DFT results

1. beta-Ga2O3 [C2/m], Li on Ga's site next to N on O's site, charge +1, spin 1, on the Ga site with 4 O at a mean 1.84 Å and the O site with 3 Ga at a mean 1.91 Å, about C1 symmetry: HSE (remark: such values missed their lab check; not corrected for spin contamination) ZFS parameter D (spin-spin only) 40075 MHz, magnitude of the zero-field splitting parameter E (spin-spin contribution only) 162 MHz
2. bixbyite indium oxide [Ia-3], Zn at the In position neighboring N at the O position, charge state +2, S = 1, In site with 6 O neighbors at 2.19 Å on average, approximate C1 symmetry: PBEsol on HSE06 geometries (remark: such values missed their lab check; not corrected for spin contamination) ZFS parameter D (spin-spin only) 27847 MHz, magnitude of the zero-field splitting parameter E (spin-spin contribution only) 288 MHz
3. GaP (gallium phosphide), vacant Ga site neighboring Te at the P position, charge state +1, total spin 3/2, approximate point group C3v: PBEsol on HSE06 geometries (remark: such values missed their lab check; the ground state is unsure; not a gapped ground state in this method; not corrected for spin contamination) ZFS parameter D (spin-spin only) 230 MHz, magnitude of the zero-field splitting parameter E (spin-spin contribution only) 0.00 MHz
4. cubic BN (boron nitride) [F-43m], Zn at the B position, charge state +1, S = 1, approximately C_3v symmetry: PBEsol on HSE06 geometries (remark: such values missed their lab check; not corrected for spin contamination) ZFS parameter D (spin-spin only) 1658 MHz, magnitude of the zero-field splitting parameter E (spin-spin contribution only) 0.00 MHz
5. 4H-silicon carbide, O interstitial neighboring Sc at the Si position, 4H, charge +1, spin 1, on the quasi-cubic Si site, C1 symmetry: PBEsol on HSE06 geometries (remark: such values missed their lab check; the ground state is unsure; not corrected for spin contamination) ZFS parameter D (spin-spin only) 1023 MHz, magnitude of the zero-field splitting parameter E (spin-spin contribution only) 252 MHz
6. rutile SnO2 [P42/mnm], Cd on Sn's site, charge 0, spin 1, about D2h symmetry: HSE (remark: such values missed their lab check; not corrected for spin contamination; values under 150 MHz may be the supercell's) ZFS parameter D (spin-spin only) -967 MHz, magnitude of the zero-field splitting parameter E (spin-spin contribution only) 3 MHz
7. wurtzite ZnO [P63mc], Ag on Zn's site next to N on O's site, charge +2, spin 1, about Cs symmetry: HSE (remark: such values missed their lab check; not corrected for spin contamination) ZFS parameter D (spin-spin only) 29679 MHz, magnitude of the zero-field splitting parameter E (spin-spin contribution only) 418 MHz
8. zircon (ZrSiO4), Y at the Zr position neighboring N at the O position, 0 charge state, spin-1, near-Cs symmetry: r²SCAN on HSE06 geometries (remark: such values missed their lab check; not corrected for spin contamination; values under 150 MHz may be the supercell's) ZFS parameter D (spin-spin only) 44646 MHz, magnitude of the zero-field splitting parameter E (spin-spin contribution only) 125 MHz